First-principles data

Calculations on a 4-atom Ti cluster on Cu(100) (unreacted with the surface) with RPBE (remark: the same calculation in r2SCAN+rVV10 missed its lab check; its magnetic state differs between methods) yield an energy of the heaped or upright form less the flat-lying form of 0.90 eV.

Calculations on Ru_2 cluster on low-cristobalite SiO2(101) with 4.9 single silanol groups per square nanometre (unreacted with the surface) with HSE06+D3(BJ)//r2SCAN+rVV10 (remark: the same calculation in r2SCAN+rVV10 missed its lab check; rests on an intact structure that is metastable against reacting with the surface; the flat form isn't level) yield an energy of the heaped or upright form less the flat-lying form of -0.03 eV.

Calculations on a 5-atom In cluster on bare TiN(100) (unreacted with the surface) with RPBE (remark: the same calculation in r2SCAN+rVV10 missed its lab check; a larger cell may hold a lower, longer shape) yield an energy of the heaped or upright form less the flat-lying form of 0.08 eV.

With r2SCAN+rVV10, we obtain for a 2-atom Co cluster on bare Si(100), with buckled dimers (p(2×2)) (unreacted with the surface) (remark: this method missed its lab check; an atom lies within the surface; the flat form isn't level) an energy of the heaped or upright form less the flat-lying form of 0.30 eV.

Calculations on a 3-atom Ru cluster on hydroxylated α-Al2O3(0001), with 15.3 bridging OH per nm² (unreacted with the surface) with rev-vdW-DF2 (remark: the same calculation in r2SCAN+rVV10 missed its lab check) yield an energy of the heaped or upright form less the flat-lying form of -0.31 eV.

Calculations on In6/MoS2 monolayer, freestanding, with 1 in 16 top S atoms vacant (unreacted with the surface) with r2SCAN+rVV10 (remark: this method missed its lab check; a larger cell may hold a lower, longer shape; the flat form isn't level) yield an energy of the heaped or upright form less the flat-lying form of 0.05 eV.

Calculations on a 6-atom Ag cluster on bare cubic TaN(100), distorted (unreacted with the surface) with RPBE (remark: the same calculation in r2SCAN+rVV10 missed its lab check; a soft, vacancy-free slab, unlike the real crystal) yield an energy of the heaped or upright form less the flat-lying form of 0.27 eV.

Calculations on 4-atom Ru nucleus on an Ir(111) substrate (unreacted with the surface) with RPBE (remark: the same calculation in r2SCAN+rVV10 missed its lab check) yield an energy of the heaped or upright form less the flat-lying form of 0.94 eV.

With r2SCAN+rVV10, we obtain for a 3-atom Mo cluster on hydroxylated monoclinic HfO2(-111), with 2.3 terminal OH and 2.3 bridging OH per nm² (unreacted with the surface) (remark: this method missed its lab check; may include a change of the surface itself) an energy of the heaped or upright form less the flat-lying form of 0.63 eV.